Simulation summary

Compound; Case; Method; Remark; Stable defect charge with Fermi energy at the valence band top of β-Ga2O3 [e]; Ground-state charge q at the n-type limit (EF = CBM) of β-Ga2O3 [e]
N on O's site near the interface of amorphous SiO2 on β-Ga2O3(-201); 3.1 Å into the β-Ga2O3 from interface 1; TASK; "one site in one model; shallow levels aren't counted"; 1; -1
near-interfacial V_O center in the Al2O3 (amorphous)/β-Ga2O3(-201) stack; 1.1 Å from interface 1 on the β-Ga2O3 side, 3-fold Ga-coordinated site; HISS; "one site in one model; shallow levels aren't counted"; 2; 0.00